Calculated properties

r2SCAN + a Boltzmann size-effect model predicts that tetragonal YCu$_2$Si$_2$ (space group I4/mmm, #139) (monocrystalline with (100) top facet, current flow along [010], zero surface specularity) (remark: not checked against measurements; its bulk resistivity comes from a calculation that missed its lab check) has a square-wire resistivity at 295 K (5 nm wide) of 48.9 μΩ cm, a square-wire resistivity at 295 K (10 nm wide) of 29.1 μΩ cm and a square-wire resistivity at 295 K (20 nm wide) of 19.1 μΩ cm. r2SCAN+rVV10//rev-vdW-DF2 gives CH3CH2CH2CH adsorbed on Si-terminated hexagonal MoSi2(10-11) (remark: the same calculation in rev-vdW-DF2 missed its lab check) a formation energy (against CH4(g) and H2(g)) of 2.32 eV. r²SCAN gives the P–Mg complex (P$_{Si}$–Mg$_{Si}$) in beta-silicon nitride (charge -1, C1 symmetry, local vibrational mode: the 4th highest of 4 found about its light atoms, mostly of atoms other than the defect's P, in a phonon gap) (remark: its lab check passed, but had no case like this; further local modes may be missing) a harmonic wavenumber of 783 cm-1. DLPNO-CCSD(T)/CBS//B3LYP-D4 plus ωB97M-V/SMD solvation gives the neutral hydrolysis of the Si–H bond of SiGe in aqueous media (cluster model: Si(GeH$_3$)F$_2$–H) (in neat water with 3 additional explicit waters, associative route) (remark: this method missed its lab check) a Gibbs energy barrier at 25 °C (largest rise from the reactants or any minimum reached first) of 76.7 kJ/mol and a log10 of the Eyring rate per bond in s⁻¹ (25 °C, in pure water) of -0.6.